## Li2Mg2TlGaO6 (No. 5), +1.5% biaxial strain in the (001) plane, other dimensions held
MACE-MPA-0 (machine-learned potential) results
energy relative to the unstrained cell: 3.786 meV/atom
mean in-plane stress, positive in tension: 3.776 GPa

## zincblende boron phosphide, +4.5% shear strain between [001] and [110]
r²SCAN results
energy relative to the unstrained cell: 14.65 meV/atom
shear stress: 8.962 GPa

## ZnAlBO4 (No. 82), -1.6% biaxial strain in the (001) plane
LDA results
energy relative to the unstrained cell: 2.889 meV/atom
mean in-plane stress, positive in tension: -2.927 GPa

## LaCu2InO4 (P-3m1), +3% biaxial strain in the (0001) plane, other dimensions held
PBEsol results
energy relative to the unstrained cell: 18.23 meV/atom
mean in-plane stress, positive in tension: 5.733 GPa

## CsLiGeF6 (No. 149), -1.5% biaxial strain in the (0001) plane
BEEF-vdW results
energy relative to the unstrained cell: 1.847 meV/atom
mean in-plane stress, positive in tension: -0.831 GPa

## LiCa2PSe (No. 123), -3% biaxial strain in the (001) plane
r²SCAN results
energy relative to the unstrained cell: 20.97 meV/atom
mean in-plane stress, positive in tension: -4.569 GPa

## c-boron arsenide, -1% uniaxial strain along [001]
SCAN+rVV10 results
energy relative to the unstrained cell: 1.164 meV/atom
uniaxial stress, positive in tension: -2.659 GPa

## Mg2AgInSe4 (No. 121), +1.5% biaxial strain in the (100) plane
PET-OMat-S (machine-learned potential) results
energy relative to the unstrained cell: 1.495 meV/atom
mean in-plane stress, positive in tension: 0.567 GPa

## BeZnS2 (No. 115), -3% biaxial strain in the (001) plane
PBEsol results
energy relative to the unstrained cell: 13.05 meV/atom
mean in-plane stress, positive in tension: -4.136 GPa

## Ge13C (I-4m2), -2% biaxial strain in the (001) plane
PET-OMAD-S (machine-learned potential) results
energy relative to the unstrained cell: 6.588 meV/atom
mean in-plane stress, positive in tension: -2.586 GPa

## Cd2Hg2SeS2Te (No. 6), +1% uniaxial strain along [010]
Hartree-Fock results
energy relative to the unstrained cell: 0.567 meV/atom
uniaxial stress, positive in tension: 0.568 GPa

## Mg3Zn3S2Te3Se (Cm), +1% uniaxial strain along [010]
r²SCAN results
energy relative to the unstrained cell: 0.492 meV/atom
uniaxial stress, positive in tension: 0.591 GPa

## CdZn7Se2Te6 (No. 25), +1.6% biaxial strain in the (010) plane, other dimensions held
MACE-MPA-0 (machine-learned potential) results
energy relative to the unstrained cell: 4.809 meV/atom
mean in-plane stress, positive in tension: 1.597 GPa

## ZrRhBi (No. 216), +2% biaxial strain in the (001) plane
MACE-MPA-0+D3(BJ) (machine-learned potential) results
energy relative to the unstrained cell: 11.85 meV/atom
mean in-plane stress, positive in tension: 4.313 GPa

## PbSnSe2 (No. 123), -0.8% biaxial strain in the (001) plane
PET-OMAD-S (machine-learned potential) results
energy relative to the unstrained cell: 1.492 meV/atom
mean in-plane stress, positive in tension: -1.117 GPa

## cubic dicalcium stannide (No. 225), +1% uniaxial strain along [001]
PET-OMat-S+D3(BJ) (machine-learned potential) results
energy relative to the unstrained cell: 0.645 meV/atom
uniaxial stress, positive in tension: 0.593 GPa

## LaLuNb2O8 (No. 8), +2% biaxial strain in the (001) plane
r²SCAN results
energy relative to the unstrained cell: 7.956 meV/atom
mean in-plane stress, positive in tension: 4.705 GPa

## Na3AuO (No. 221), +2% biaxial strain in the (001) plane
r²SCAN results
energy relative to the unstrained cell: 3.651 meV/atom
mean in-plane stress, positive in tension: 1.501 GPa

## cubic cadmium selenide (No. 216), -1% uniaxial strain along [110]
PBEsol results
energy relative to the unstrained cell: 0.401 meV/atom
uniaxial stress, positive in tension: -0.441 GPa

## Si4GeSn3 (No. 3), +2.4% uniaxial strain along [001], other dimensions held
PET-MAD-S 1.6 (machine-learned potential) results
energy relative to the unstrained cell: 4.297 meV/atom
uniaxial stress, positive in tension: 2.222 GPa

## K4Cu4SeS3 (Imm2), -1.2% biaxial strain in the (010) plane
r²SCAN results
energy relative to the unstrained cell: 3.091 meV/atom
mean in-plane stress, positive in tension: -1.899 GPa

## RbBrF2 (P63/mmc), -1% biaxial strain in the (0001) plane
SevenNet-0 (machine-learned potential) results
energy relative to the unstrained cell: 0.329 meV/atom
mean in-plane stress, positive in tension: -0.189 GPa

## AgCd2InS4 (No. 121), -3% biaxial strain in the (001) plane
PBEsol results
energy relative to the unstrained cell: 6.864 meV/atom
mean in-plane stress, positive in tension: -1.535 GPa

## SnSiO4 (I-4), +4.5% biaxial strain in the (001) plane
r²SCAN results
energy relative to the unstrained cell: 5.124 meV/atom
mean in-plane stress, positive in tension: 1.255 GPa

## Zn6S2TeSe3 (No. 1), +1.5% uniaxial strain along [001]
r²SCAN results
energy relative to the unstrained cell: 1.314 meV/atom
uniaxial stress, positive in tension: 1.257 GPa

## Cs2KRbAu4Se4 (No. 44), +2% uniaxial strain along [100], other dimensions held
PBEsol results
energy relative to the unstrained cell: 1.399 meV/atom
uniaxial stress, positive in tension: 0.650 GPa

## Ga2Se2Te (No. 109), +1.5% biaxial strain in the (100) plane
r²SCAN results
energy relative to the unstrained cell: 2.377 meV/atom
mean in-plane stress, positive in tension: 0.852 GPa

## SrCaCdAsSb (No. 36), +2% uniaxial strain along [100], other dimensions held
MS0 results
energy relative to the unstrained cell: 3.152 meV/atom
uniaxial stress, positive in tension: 1.806 GPa

## InGa3Te3Se (P3m1), -0.75% biaxial strain in the (0001) plane
PET-OMat-S+D3(BJ) (machine-learned potential) results
energy relative to the unstrained cell: 0.878 meV/atom
mean in-plane stress, positive in tension: -0.642 GPa

## ScPdNi4 (No. 216), -1.5% uniaxial strain along [110]
SevenNet-0 (machine-learned potential) results
energy relative to the unstrained cell: 1.271 meV/atom
uniaxial stress, positive in tension: -2.108 GPa

## Ga4AlPAs4 (No. 160), -2.25% biaxial strain in the (0001) plane, other dimensions held
PBEsol results
energy relative to the unstrained cell: 13.54 meV/atom
mean in-plane stress, positive in tension: -4.571 GPa

## LiSc2TaO6 (R3), +0.75% biaxial strain in the (0001) plane
r²SCAN results
energy relative to the unstrained cell: 1.310 meV/atom
mean in-plane stress, positive in tension: 2.404 GPa